Calculations on Sr2Co(SeO3)2Cl2 (P21/c) with HSE06 yield a high-frequency dielectric constant of 3.27, a real part of the refractive index of 1.81, a Δn of 0.090, a reflectance R (hν < E_g) of 0.083 and a high-frequency polarizability α_∞ of 21.9 Å³ per formula unit.
With r²SCAN, we obtain for In2GeS4 (Pnma) a maximum polar LO phonon wavenumber of 342 1/cm.